Computed values

formula	symmetry	system	functional	result	lab value
beryllium diphosphide (BeP₂)	No. 14	-	hybrid DFT (HSE06)	length of lattice vector a 8.174 Å; lattice constant b 6.868 Å; cell length c 7.062 Å; density 2.435 g/cm³; mean nearest-neighbour distance 2.144 Å; lattice angle β of the conventional cell 102.5 degrees	BeP2 (phase not stated): density 2.49 g/cm³
hexagonal Ni₃Sn	-	-	DFT (r2SCAN)	length of lattice vector a 5.246 Å; cell length c 4.207 Å	a = 5.293, c = 4.243 Å (Mg3Cd type (D0_19), low-temperature form, Ni-rich limit of homogeneity range)
Pb₅Se₂Te₃	No. 12	Li substituting for Pb (Li(Pb)) (next to 6 Se), substituted fraction x = 1/15	DFT (r2SCAN)	length of lattice vector a 7.771 Å; lattice constant b 4.478 Å; cell length c 18.54 Å; ⟨dNN⟩ (dopant site, 6-fold coordination) 3.035 Å; relative change in mean atomic volume -2.067 %	-
tantalum niobium tin arsenide (Ta₂Nb₁₀Sn₃As)	No. 47	-	DFT (r2SCAN)	length of lattice vector a 5.240 Å; lattice constant b 5.283 Å; cell length c 10.52 Å	-
TiCr2	Fd-3m	As substituting for Cr, 1 in 16	DFT (r2SCAN)	length of lattice vector a 6.837 Å; ⟨dNN⟩ (dopant site, 6-fold coordination) 2.478 Å; relative change in mean atomic volume 0.578 %	-
TaWMo₃ intermetallic	No. 107	-	DFT (r2SCAN)	length of lattice vector a 3.175 Å; cell length c 15.96 Å	-
MgIn2Se2Te2	C2	-	hybrid DFT (HSE06)	length of lattice vector a 8.574 Å; lattice constant b 12.02 Å; cell length c 6.114 Å; density 4.845 g/cm³; mean nearest-neighbour distance 2.661 Å; lattice angle β of the conventional cell 133.5 degrees	-
Ga₂SiSe	No. 122	S substituting for Se (S(Se)), substituted fraction x = 1/16	DFT (r2SCAN)	length of lattice vector a 5.670 Å; cell length c 11.47 Å; ⟨dNN⟩ (dopant site, 4-fold coordination) 2.473 Å; relative change in mean atomic volume -0.443 %	-
nickel tantalate (NiTa₂O₆)	No. 136	vanadium substituting for Ta, substituted fraction x = 1/8	DFT (r2SCAN)	length of lattice vector a 4.714 Å; cell length c 9.021 Å; ⟨dNN⟩ (dopant site, 6-fold coordination) 1.915 Å; relative change in mean atomic volume -1.259 %	-
Ag₅Al intermetallic	No. 65	-	DFT (r2SCAN)	length of lattice vector a 4.059 Å; lattice constant b 12.13 Å; cell length c 4.114 Å	-
spinel Mg₂VO₄	-	Ir substituting for Mg (Ir(Mg)), substituted fraction x = 1/8	DFT (PBEsol)	length of lattice vector a 8.353 Å; ⟨dNN⟩ (dopant site, 6-fold coordination) 2.064 Å; relative change in mean atomic volume 0.912 %	-
tungsten diarsenide (WAs₂)	No. 12	Re substituting for W (Re(W)), substituted fraction x = 1/12	DFT (r2SCAN)	length of lattice vector a 9.062 Å; lattice constant b 3.348 Å; cell length c 7.714 Å; ⟨dNN⟩ (dopant site, 11-fold coordination) 2.804 Å; relative change in mean atomic volume -0.258 %	-
cadmium mercury telluride (Cd₃HgTe₄)	No. 121	-	DFT (r2SCAN)	length of lattice vector a 6.560 Å; cell length c 13.13 Å	-
thallium hexafluorogermanate (Tl₂GeF₆)	No. 164	-	DFT (r2SCAN)	length of lattice vector a 5.841 Å; cell length c 4.792 Å; density 6.983 g/cm³; mean nearest-neighbour distance 2.069 Å; smallest interatomic separation 1.816 Å	-
strontium chromium phosphide (SrCr₂P₂)	No. 139	-	DFT (PBEsol)	length of lattice vector a 3.710 Å; cell length c 12.40 Å	-
copper aluminum germanide (Cu₉Al₂Ge)	No. 123	-	DFT (r2SCAN)	length of lattice vector a 3.668 Å; cell length c 10.84 Å	-